At the HSE06@PBE level, a two-dimensional structure of LiBr (+0.8% biaxial strain in its plane) shows an ionisation energy of 8.1 eV.